DFT results

At the HSE06+D3(BJ) level, C₁₈H₁₂N₂S₂ (P1̄) (at 2 GPa) shows a calculated lowest direct band-gap energy E_dir of 1.117 eV.
According to DFT-HSE06, CaCuSbTe₃ (P2₁/m) has a calculated lowest direct band-gap energy E_dir of 1.188 eV.
According to r2SCAN+rVV10, BaAl4S7 (C2/c) has a calculated lowest direct band-gap energy E_dir of 3.302 eV.
At the DFT-HSE06 level, Sn₂GeS₆ (R3̄) (at 2 GPa) shows a calculated lowest direct band-gap energy E_dir of 2.138 eV.
According to DFT-HSE06, Mg₃HgZn₃S₇ (R3m) has a calculated lowest direct band-gap energy E_dir of 2.271 eV.
According to BLYP, Mg₄ZnSSe₄ (P1) (-1% uniaxial strain along [001]) has a calculated lowest direct band-gap energy E_dir of 2.698 eV.
According to r2SCAN+D3(BJ), C₂₆H₈Cl₂F₁₄N₂O₄ (P1̄) has a calculated lowest direct band-gap energy E_dir of 1.983 eV.
According to DFT (LDA), MgPb₃S₄ (C2/m) (-1% biaxial strain in the (001) plane) has a calculated lowest direct band-gap energy E_dir of 1.301 eV.
At the r2SCAN+D3(BJ) level, Al2B4N3As3 (Amm2) shows a calculated lowest direct band-gap energy E_dir of 1.155 eV.
According to GW (G0W0 from r2SCAN), PNi2GaO6 (R3) has a calculated lowest direct band-gap energy E_dir of 3.617 eV.
According to DFT-PBEsol, MgHg₂Cd₂Te₅ (R3m) (remark: doubtful: the gap is so narrow that the bands may be crossed or inverted) has a calculated lowest direct band-gap energy E_dir of 0.072 eV.
At the DD-RSH-CAM level, SnGeO₂ (Pc) (+0.5% biaxial strain in the (010) plane) shows a calculated lowest direct band-gap energy E_dir of 3.061 eV and a median photon energy hν for optical transitions of 5.952 eV.
According to DFT-HSE06, BaNiO₃ (P6₃mc) (-1% biaxial strain in the (10-10) plane) has a calculated lowest direct band-gap energy E_dir of 3.012 eV.
According to DFT-HSE06, hexagonal WSi2 (P6222) (-1.6% uniaxial strain along [1-100]) has a calculated lowest direct band-gap energy E_dir of 1.087 eV.
According to DFT-HSE06, B₆As₅Sb (Pm) (-1% biaxial strain in the (100) plane) has a calculated lowest direct band-gap energy E_dir of 1.692 eV, a direction-averaged hole mass m_h (harmonic mean) of 0.238 m0, a strain energy E_s of 3.245 meV atom⁻¹ and a mean in-plane stress (negative in compression) of -3.652 GPa.
According to B1WC, Ag₂SiSe₃ (Cc) (on the lattice of Ag2SiS3) has a calculated lowest direct band-gap energy E_dir of 2.180 eV.